First-principles data

1. MgPo (magnesium polonide) (F-43m, No. 216): r2SCAN+rVV10 energy separation between the two highest valence bands 0.00 eV
2. Rb2N2Te (C2/c, No. 15): r2SCAN+rVV10 average volume per atom 30.8 Å³/atom
3. CdSrK2Sb2 (Pmc21, No. 26), 121Sb Mössbauer spectrum: r2SCAN+rVV10 mean isomer shift δ with respect to InSb 0.96 mm/s
4. TaHf3N (Pmn21, No. 31): r2SCAN meta-GGA nearest-neighbour Ta–N distance 2.15 Å, nearest-neighbour Hf–N distance 2.22 Å
5. MgMn6(PO4)6 (P1): r2SCAN+U convex hull distance ΔE_hull 76 meV atom⁻¹, density 3.25 g cm⁻³
6. Bi4TiHf3 (Pmmn, No. 59): r2SCAN+rVV10 principal EFG component V_zz at the Ti site 2.88 ×10²¹ V/m², titanium electric field gradient (EFG) asymmetry parameter 0.38, magnitude of the Ti quadrupole coupling constant 17.2 MHz, position of the highest-frequency peak in the titanium NQR spectrum 3.63 MHz
7. YCe2K3S6 (C2/m, No. 12): r2SCAN+rVV10 shifted to the HSE06 gap n_∞ 2.00, high-frequency dielectric constant 4.02, index of refraction at 589 nm 2.06, static electronic birefringence 0.097, double refraction for 589 nm light 0.115, Abbe coefficient 23
8. In4Cu2Y3 (C2/m, No. 12): r2SCAN meta-GGA product of resistivity and electron mean free path along the least favourable axis 24.7 ×10⁻¹⁶ Ω m²
9. GaY2LaC (P4/mmm, No. 123): r2SCAN meta-GGA bulk modulus 71 GPa
10. Y8NTe3S3 (R-3m, No. 166): r2SCAN+rVV10 average volume per atom 25.1 Å³/atom
11. LiRbSbCl6 (P312, No. 149): r2SCAN+rVV10 centre of gravity of the occupied Cl 3p states with respect to the top of the valence band -2.73 eV
12. C8H7O9Tb (P-1): r2SCAN+rVV10 C44 21.2 GPa, C55 24.8 GPa, C66 37.6 GPa, C14 3.5 GPa, C15 1.9 GPa, C16 -3.0 GPa